Calculated properties

[r2SCAN meta-GGA] ScAg2Sn (space group Fm-3m): volume = 19.4 Å3/atom
[r2SCAN meta-GGA] IrSbP (space group P2_12_12): volume = 18.7 Å3/atom